Computed values

Crystal & Symmetry & Case & Functional & Remark & Result & measured \\
\hline
CuAlTe$_2$ & - & 2D sheet, uniaxial ΔL/L$_0$ = +1.5% along the in-plane direction orthogonal to a shortest lattice vector & optB88-vdW & - & electron affinity 3.76 eV & - \\
C & - & 2D sheet, uniaxial ε = -1.5% along the shortest lattice translation & LDA & without LO-TO splitting & ω$_{max}$(Γ) 1641 1/cm & - \\
rhombohedral AgLiTaNbO$_6$ & R3 & - & MACE-MPA-0 (machine-learned potential) & - & bulk elastic modulus 102 GPa & - \\
monoclinic ordered PtCoGe$_{0.5}$Si$_{1.5}$ & Pm & - & WC & - & electronic DOS in a window of about ±0.2 eV centered on the Fermi energy 0.199 states/eV per atom & - \\
orthorhombic CoPd$_3$Ni$_2$ & Amm2 & +3% (001) biaxial strain & TPSS & - & electronic DOS in a window of about ±0.2 eV centered on the Fermi energy 1.350 states/eV per atom; DOS spin polarization near E$_F$ -77.19 %; highest spin magnetic moment among all atomic sites 2.048 μ_B & - \\
wurtzite MgTe & P63mc & - & SevenNet-0+D3(BJ) (machine-learned potential) & - & Hill shear modulus 8.66 GPa; VRH-averaged elastic modulus E 23.99 GPa; elastic constant C$_{11}$ 44.71 GPa; elastic constant C$_{12}$ 29.70 GPa; elastic constant C$_{13}$ 27.47 GPa; elastic constant C$_{33}$ 57.81 GPa & - \\
cementite-type Cr$_3$C & - & - & WC & doubtful: it includes the strain energy of another functional's geometry & ΔE$_f$ -0.15 eV per atom & - \\
CoPtPdNi & Cmmm & - & PBE & - & a-axis lattice constant 7.505 angstrom; lattice constant b 10.68 angstrom; c lattice constant 2.683 angstrom; ρ 12.95 g/cc; average nearest-neighbour interatomic distance 2.567 angstrom; min. Pd–1NN distance 2.575 angstrom & - \\
trigonal Hf$_5$NbC$_2$N$_4$ & P$\bar{3}$m1 & - & PBE & - & ΔE$_f$ -1.57 eV per atom & - \\
Pt2GeSi & Pmn21 & +0.5% biaxial strain in the (010) plane & PBE & - & a-axis lattice constant 3.671 angstrom; lattice constant b 5.765 angstrom; c lattice constant 6.123 angstrom; ρ 12.58 g/cc; average nearest-neighbour interatomic distance 2.481 angstrom; min. Ge–1NN distance 2.520 angstrom & - \\
hexagonal Y$_3$NiAlS$_7$ & P6$_3$ & FM & r2SCAN & - & magnetic moment 0.17 μ_B/atom & - \\
K2TaNbO6 & P4/mmm & at 15 GPa & PBE & - & calculated band-gap energy 1.72 eV & KTa0.5Nb0.5O3 (alloy) at ambient pressure: band gap = 3.6 eV \\
orthorhombic FeCoPtNi & Pmmm & shear strain of +3.6% between the [001] and [010] directions & revPBE & - & calculated band-gap energy 0.00 eV & - \\
tetragonal MnFe$_3$PdNi$_3$ & P4mm & - & PBE & - & highest spin magnetic moment among all atomic sites 3.476 μ_B & - \\
orthorhombic MnFe$_2$Ni$_3$ & Pmma & ε_[001] = -0.75%, uniaxial & MEAM (force field) & - & average volume per atom 11.5 A^3/atom & - \\
TiVO4 & I-4m2 & - & PBE & - & electronic DOS in a window of about ±0.2 eV centered on the Fermi energy 0.549 states/eV per atom; DOS spin polarization near E$_F$ 95.44 %; highest spin magnetic moment among all atomic sites 0.977 μ_B & - \\